{"formula": "B5PAs3Sb", "sg": "R3m", "case": "+1% biaxial strain in the (0001) plane, other dimensions held", "xc": "r²SCAN", "mean electron mass [m_e]": 0.32}
{"formula": "SnBeLi2Se4", "sg": "I-4, #82", "case": "at 1 GPa", "xc": "LDA", "mean electron mass [m_e]": 0.28}